Computed values

Calculations on PdPt₂Si in Fmmm with r2SCAN+SOC yield a V/N of 14.5 Å^3/atom.

Calculations on ordered Cs₀.₅Li₀.₅H₂N in Pm with PET-OMAD-S (machine-learned potential) yield a V/N of 12.7 Å^3/atom.

Calculations on YLuCo4Ge4 in Cmmm with HISS yield a V/N of 15.0 Å^3/atom.

With HISS, we obtain for AlZr₄ in I4/m a V/N of 21.9 Å^3/atom.